Calculated properties

We ran r2SCAN+rVV10 with HSE06 band edges on P6/mmm LaCu2(10-11) on R-3m SmSI(0001) (remark: this method failed a lab check: a barrier's change between two metals on one substrate; 4f levels left out) and found that its electron barrier is 0.332 eV and its hole barrier is 2.84 eV.

When GaN(110) [F-43m]/BaSrTi2O6(100) [I4mm] [perovskite (110)] is calculated with r2SCAN+rVV10 with HSE06 band edges, the valence offset (film less substrate) is 1.35 eV and the conduction offset (film less substrate) is 1.04 eV.

When CdS(110) [F-43m] with an Ir(100) [Fm-3m] overlayer, coincidence cell 4 is calculated with r2SCAN+rVV10, the shortest distance across is 2.31 Å and the interface dipole is 0.720 eV.

We ran r2SCAN+rVV10 on YPt2(111) [Fd-3m] with a Rh(111) [Fm-3m] overlayer and found that its work of separation is 4.26 J/m², its shortest distance across is 2.43 Å and its contact potential is 1.41 eV.